First-principles data

crystal	case	theory	remark	¹⁷O quadrupolar coupling constant C_Q [MHz]
underdense amorphous InGaZnO4 of density 4.75 g/cm³	O atom (bonded to 2 Ga and 1 Zn at 1.83 to 2.05 Å), no defects, quench #6	LAK on r2SCAN geometries	such values missed their lab check; a learned potential made the glass	4.70